1. SrCrF6 (#148): GGA-PBEsol (remark: doubtful: it relaxed to a cell whose proportions differ from the given one's by over 8%) calculated bandgap energy 0.00 eV
2. half-Heusler TaIrGe: HSE06 hybrid DFT elastic stiffness c44 114.0 GPa, Poisson's ratio from the Hill-averaged bulk and shear moduli 0.315, longitudinal acoustic velocity (polycrystalline average) 4.976 km/s, transverse elastic wave velocity in the polycrystal 2.585 km/s, elastic Debye temperature θD 330.3 K
3. Hf2TiZr6Ag3 (Cmmm): LAK (remark: doubtful: it includes the strain energy of another functional's geometry) formation energy from the elements 0.03 eV per atom
4. Mg3Ca (#225), on the lattice of Mg3La: r²SCAN-L density of states N(E) averaged over approximately EF ± 0.2 eV 0.564 states/eV per atom, average Fermi velocity 6.366 10⁵ m/s
5. RuB2 (Pmmn), +1% biaxial strain in the (100) plane: HSE06 hybrid DFT (remark: without LO-TO splitting) top zone-centre optical mode 847 cm^-1
6. SrPdP (#109), -1.5% uniaxial strain along [100]: MACE-MPA-0 (machine-learned potential) strain energy 1.243 meV per atom, axial stress under uniaxial loading (tensile positive) -1.188 GPa
7. CaZn2As2 (P-3m1): PET-OMAD-S (machine-learned potential) isotropic shear modulus μ (Hill approximation) 35.38 GPa, E_VRH 89.27 GPa, elastic stiffness c11 128.9 GPa, elastic stiffness c12 37.98 GPa, elastic stiffness c13 33.17 GPa, elastic stiffness c33 100.2 GPa
8. InSiP (#160): GGA-PBEsol volume per atom 23.4 Å³/atom
9. ordered TaTiGe0.5Si0.5 (#99): HSEsol volume per atom 15.4 Å³/atom
10. ordered LiMg0.5Zn0.5As (#115): r2SCAN meta-GGA volume per atom 18.6 Å³/atom
11. K2MoBr6 (#148): rVV10 net magnetic moment μ 0.22 Bohr magnetons per atom
12. Ba2AuSb (#123): vdW-DF3-opt1 volume per atom 33.6 Å³/atom
13. Pd2Si3 (P63/mmc), +2.4% uniaxial strain along [0001], other dimensions held: HSE06 hybrid DFT calculated bandgap energy 0.00 eV
14. Ti2AuB2 (#65): rev-vdW-DF2 (remark: doubtful: it includes the strain energy of another functional's geometry) formation energy from the elements -0.79 eV per atom
15. TiMoNbIr (#216): SevenNet-0 (machine-learned potential) bulk modulus 236 GPa
16. CdSb2 (#98), +1.5% biaxial strain in the (110) plane: DFT-LDA density of states N(E) averaged over approximately EF ± 0.2 eV 0.139 states/eV per atom, strain energy 3.608 meV per atom, mean in-plane stress σ∥ (positive = tensile) 1.182 GPa